Simulation summary

BCoNi2 (space group P1) by r2SCAN (remark: doubtful: the cells may differ in a second way, such as a distortion that only some of them made, so their differences needn't come from the stated change) => average nearest-neighbor distance ⟨dNN⟩ 2.089 Å, average nearest-neighbor distance around Ni (CN = 2) 2.108 Å, average nearest-neighbor distance around Co (CN = 2) 2.146 Å
Ni2CuTe2S4 (space group Cm) by HISS+SOC => density of electronic states g(E) within roughly 0.4 eV on either side of the Fermi level 0.386 states/eV per atom
HgSe2TeZn2 (space group P3m1), (11-20) facet, 8.4 Å film by BLYP+D3 => CBM depth below vacuum 3.82 eV
AlRu2Ta3 (space group P4/mmm), (110) facet, 8.4 Å film by LDA => WF 4.71 eV
double perovskite FeO6ReSr2 (space group I4/m), (100) facet, 11.0 Å film by r2SCAN+rVV10 (remark: doubtful) => magnetic moment per atom 0.30 μ_B/atom
Ba3O9Sc2Ta (space group P-3m1), neutral Ta_i defect, 30-atom cell by HSE03 => density of electronic states g(E) within roughly 0.4 eV on either side of the Fermi level 0.065 states/eV per atom
Ba3O9PbZr2 (space group P-3m1) by PBEsol => electron band mass 0.64 m_0
Ag3CuCo2Sn2 (space group R-3m), neutral Co vacancy, 32-atom cell by HISS => density of electronic states g(E) within roughly 0.4 eV on either side of the Fermi level 0.214 states/eV per atom, spin polarization near EF -8.47 %, largest atomic spin magnetic moment 1.919 μ_B